First-principles data

PW6B95-D3(BJ)//ωB97X-D3(BJ) predicts that the gas-phase protolysis Ir(acac)(CO)2 + HCOOH → Ir(HCOO)(CO)2 + Hacac (Hacac: acetylacetone (enol), acac: acetylacetonate) (remark: the same calculation in ωB97M-V missed its lab check on transition metals' reaction enthalpies) has an enthalpy change of the reaction at 298 K of 49.7 kJ/mol.
r2SCAN on r2SCAN+rVV10 geometries gives an M-phase (P21/c) HfO2 (-111) film with 5 layers of metal ions and vacuum on both sides (double-sided HCl adsorption, 1 per side per 44 Å² cell) (remark: not checked against measurements) a surface energy γ (mean of both faces, relative to the crystal and free HCl at 0 K) of 0.53 J m⁻², an energy with respect to the bulk monoclinic (P21/c) phase and isolated HCl at 0 K of 142.8 meV per cation and a ΔE_ads per HCl vs. the bare slab (exothermic if negative) of -2.005 eV.
HSE06 hybrid DFT gives the C–Sn complex (C_i–Sn_Si) in diamond cubic elemental silicon (Fd-3m, cubic) (charge +1, spin 1/2, about Cs symmetry, nucleus: Si with 4 Si at 2.33 to 2.36 Å, 3.39 Å from the atom with the most spin, mean of 2 alike) (remark: sensitive to the k-mesh; the isotropic part lacks core polarization) a ²⁹Si isotropic hyperfine coupling constant of -23.3 MHz and an axial component b of the ²⁹Si hyperfine tensor (A∥ = a + 2b) of -5.33 MHz.
PBEsol + non-self-consistent spin-orbit coupling on rescaled r2SCAN geometries predicts that a suspended (001)-oriented film, 0.6 nm in thickness, of platinum monosilicide (Pnma, orthorhombic) (atomic layers: 8, termination: Si on Pt (both surfaces), as-cut outer layer spacing: 0.66 Å) has an electronic density of states at the Fermi energy, N(E_F) of 0.492 states/(eV atom).
scalar-relativistic MP2 gives a two-atom system of uncharged Ti and Ru in free space (different orbitals for different spins, lowest state found) (remark: unlike r2SCAN's) an excess of α over β electrons at an interatomic distance of 0.3 Å of 0.00, an excess of α over β electrons at an interatomic distance of 0.35 Å of 0.00, an excess of α over β electrons at an interatomic distance of 0.45 Å of 2 and an excess of α over β electrons at an interatomic distance of 0.5 Å of 2.
RPBE//rev-vdW-DF2 gives Ir(111): cyclo[CH(CH3)CH2CH2CH2CH2]* → cyclo[C(CH3)CH2CH2CH2CH2]* + H* (remark: the reactant is unbound in this method, so this means little) an E_a from the adsorbed reactant of 1.14 eV.
optB88-vdW//rev-vdW-DF2 predicts that Al(CH2CHCH2)(CH3) on Al/Co-terminated CoAl(110) (remark: the same calculation in rev-vdW-DF2 missed its lab check) has a formation energy w.r.t. Al(s) + CH4(g) + H2(g) of 1.27 eV.
CCSD(T)//ωB97X-D3(BJ) gives gaseous SbH2(SMe) (name: dihydrido(methanethiolato)antimony) (remark: not checked against measurements) an IE_v of 8.99 eV, an adiabatic ionization energy (AIE) of 8.56 eV, an adiabatic electron affinity of 0.30 eV and a vertical electron detachment energy of the anion of 0.96 eV.
HSE06 hybrid DFT gives V_O in a-In-Ga-Zn-O (In:Ga:Zn = 3:1:2) (mean over sites, Fermi level at the conduction band minimum, against ½O2) (remark: a learned potential made the glass; not checked against measurements; some of its traps are shallow in r2SCAN, and may ionise in a larger cell) a ΔE_f (charge 0) of 3.27 eV.
PBEsol ΔSCF on r2SCAN+rVV10 geometries predicts that a C atom (in C3H7Cl2Si; bonded to 2 H, C and Si) of reacted Si(nPr)Cl3 (split into C3H7Cl2Si (on O) and Cl (on Si)) on surface of dried amorphous SiO2, with exposed Si atoms under strain and 1.4 free OH per square nanometre (areal coverage of 0.69 per square nanometer) (remark: its lab check passed, but had no case like this; one small patch, and a learned potential made the glass; the surface is metastable, as it has a lower form; other products may be lower) has a BE(C 1s) relative to E_vac of the surface prior to adsorption (single-line experimental calibration) of 290.17 eV.
r2SCAN+rVV10//rev-vdW-DF2 predicts that Al(C2H5)Cl2(ads) → Al(C2H5)Cl(ads) + Cl(ads) on RhAl(110) with mixed Al/Rh termination (remark: the same calculation in rev-vdW-DF2 missed its lab check) has an E_a from the adsorbed reactant of 0.13 eV and an energy of the activated complex relative to the reactant in the gas phase of -2.07 eV.
r2SCAN+rVV10 gives tetragonal (P42/nmc) HfO2 co-doped with 12.5 at.% La and 6.25 at.% W (cation basis) (fully relaxed, single Hf26La4W2O64 SQS) (remark: the tetragonal cell is distorted, and is tetragonal only on average) a calculated density of 9.779 g cm⁻³ and an effective polar vibrational mode frequency of 227 cm⁻¹.
rev-vdW-DF2 gives SiHF(ads) → SiF(ads) + H(ads) on the W(110) surface a d_TS(Si-H), breaking bond of 1.99 angstrom, an absolute value of the transition-state imaginary frequency, frozen slab of 477 cm⁻¹, a net Bader charge of the adsorbate at the transition state of -0.50 e and a zero-point energy contribution to the forward activation barrier of -0.05 eV.
rev-vdW-DF2 gives the band of the symmetric Zn-F stretch of F bonded to three Zn (mixed with the motion of the slab's own bonds; 6 modes per cell) on fluorinated wurtzite ZnO(0001), with 5.6 bridging F per nm² (supercell cross-section 1.1 nm²) (remark: not checked against measurements; the slab has an unscreened polarization field; less sure, as it couples to atoms that were held) an IR intensity per cell with the field normal to the surface of 84 km/mol.
DD-PBE0 gives the N dopant at the O site of amorphous Ga-Zn-O with cation ratio Ga:Zn = 1:5 (Fermi level at the conduction band edge, reference states ½N2 and ½O2, oxygen site with original nearest neighbors Ga (1.84 Å) and Zn (1.96, 2.06, 2.15 Å)) (remark: a learned potential made the glass; not checked against measurements, and a related check on crystals missed; a single hole may be bound too weakly; one site in one model) a ΔE_f (charge 0) of 4.72 eV.
a collision-limit estimate on CCSD(T)//PBE0-D3(BJ) gives the gas-phase reaction HfCp(OEt)3 → HfCp(OEt)2 + OEt (remark: not checked against measurements) a log10 k_∞ (s⁻¹), upper bound, 200 °C of -32.7, a log10 k_∞ (s⁻¹), upper bound, 300 °C of -23.4 and a log10 k_∞ (s⁻¹), upper bound, 400 °C of -16.9.
r2SCAN-D4//ωB97X-D3(BJ) predicts that IrF3⁻ formation through loss of neutral OH in DEA to gaseous IrF3(OH) (remark: not checked against measurements; a ground state's spin is unsure) has a thermochemical threshold at 0 K of 0.81 eV.
ωB97X-D3(BJ) gives the product complex of the gas-phase reaction Ru(C2H5)Cp(CO)2 + SiH(OSiH3)3 → RuHCp(CO)2 + Si(OSiH3)3(CH2CH3) (singlet; second reactant: a molecular model of a hydride; surface modeled: silica) a Si–C separation for the bond created by the reaction of 1.84 angstrom and a MBO of the Si–C bond that forms in the reaction of 1.15.
DFT (PBEsol) predicts that the band of the Mo-Cl stretch of Cl bonded to Mo (mixed with the Ru-O stretch of O bonded to Mo and Ru; one mode per cell) at the reacting site after the step MoO2Cl2 → MoO2Cl* + Cl* on pristine Ru(0001) slab (supercell cross-section 1.0 nm²) (remark: such values missed their lab check in r2SCAN+rVV10; the product may have lower forms) has a harmonic wavenumber of 408 cm⁻¹.
CCSD(T)//ωB97X-D3(BJ) gives gaseous CH2OH (name: hydroxymethyl radical) (remark: the ion is at best metastable) an adiabatic electron affinity of -0.20 eV.
RPBE predicts that Sb on a lattice site in face-centered cubic metallic silver (remark: the same calculation in PBEsol missed its lab check) has a one third of the trace of the isotropic elastic dipole tensor, Tr(P)/3 (positive if the defect expands the lattice) of 3.4 eV.
rev-vdW-DF2 gives the reaction CH3NCH* → CH3N* + CH* on Si-terminated C54-TiSi2(111) (remark: this method missed its lab check; the surface itself rearranges) an E_a from the adsorbed reactant of 0.90 eV.
r2SCAN+rVV10 gives Ag_B in free-standing monolayer h-BN (remark: such values missed their lab check) an ε(0/-1) − E_v of 2.81 eV, a vacuum-aligned ε(0/-1) of -3.24 eV, an ε(-1/-2) − E_v of 5.33 eV and a vacuum-aligned ε(-1/-2) of -0.71 eV.
r2SCAN on r2SCAN+rVV10 geometries gives a free-standing ZrO2 slab (parent phase: polar orthorhombic Pca21, orientation: (101), cation layers: 12) (P ∥ c, F⁻(ads) on the P+ face and substitutional F_O on the P− face, 1 of each per 37 Å² cell) (remark: not checked against measurements; rough, as the bare film leaves this phase) an energy change relative to the clean slab per surface charge pair added, with HF uptake and H2O release (negative if favourable) of -3.964 eV.